First-principles data

alpha-Al2O3 (R-3c), interstitial Ni, neutral | r²SCAN | d(Ni–O) for the 2 closest O atoms 1.83 Å | radial force constant kr between Ni and each of its 2 nearest O neighbours 16.3 eV/Å² | d(Ni–Al) to the closest Al atom 2.15 Å | radial force constant of the shortest Ni–Al pair 11.2 eV/Å² | distance between Ni and its 2nd closest neighboring Al atom 2.22 Å | bond-stretching force constant between nickel and its 2nd closest aluminum atom 6.8 eV/Å²